Computed values

Calculations on CaMoO4 in I41/amd, tetragonal with HSE yield an E_form of -2.5 eV/atom. Measurements on CaMoO4 (I41/a) find a formation enthalpy of -1541.4 kJ/mol (single crystal, 298 K).